DFT results

ordered In0.25Ga0.75Te0.75Se0.25 [P3m1], substitutional S on the Se site (SSe), substituted fraction x = 1/4; HSE06+D3(BJ) (remark: doubtful: it includes the strain energy of another functional's geometry); ΔE_sub -0.15 eV
SiSe2 [P21/c], Ru substituting for Si (site 2 of 2), 1 in 8; PET-OMAD-S (machine-learned potential) (remark: doubtful: it includes the strain energy of another functional's geometry); ΔE_sub 2.08 eV
PtPd3Te8 [P-3m1], In substituting for Pd (site 2 of 2), 1 in 9; vdW-DF2 (remark: doubtful: it includes the strain energy of another functional's geometry); ΔE_sub 0.34 eV
La2Sb2Y [P4/mbm], substitutional Sn on the Sb site (SnSb), substituted fraction x = 1/16; PET-MAD-S 1.6 (machine-learned potential); ΔE_sub 0.84 eV